We ran r2SCAN+rVV10 on Bi₂B₃Br₃(102) (P1) (remark: perhaps lowered by a distortion) and found that its surface energy is 0.19 J/m2. When Na₅VWSe₈(101̄) (C2) is calculated with r2SCAN+rVV10 (remark: perhaps lowered by a distortion), the surface energy is 0.33 J/m2. We ran r2SCAN on the (310) surface of MnIr2 (Cmcm) and found that its surface energy is 2.31 J/m2. When Cu₃VSe₂S₂(001) (Cmm2) is calculated with r2SCAN, the surface energy is 0.53 J/m2. When the (001) surface of Ti2TcPd5 (Pmmm) is calculated with r2SCAN, the surface energy is 1.91 J/m2. We ran r2SCAN on MgZnGaBr₇(111̄) (Cc) and found that its surface energy is 0.14 J/m2. We ran r2SCAN on the (100) surface of Cu3AlTe3 (Pnma) and found that its surface energy is 0.24 J/m2. We ran r2SCAN on the (110) surface of YAgZrF8 (C2/c) and found that its surface energy is 0.48 J/m2. When Ca₇CuZn₈O₁₆(100) (Pmn2₁) is calculated with PBEsol, the surface energy is 1.21 J/m2. We ran r2SCAN on Mg₈Zn₃GaSe₁₂(313̄) (Cm) and found that its surface energy is 0.46 J/m2. We ran r2SCAN on SrAu₂SnSe₄(021) (C222₁) (remark: may be polar) and found that its surface energy is 0.36 J/m2. When MnFe₃Si₄(21̄1̄3) (R3) is calculated with r2SCAN, the surface energy is 2.08 J/m2.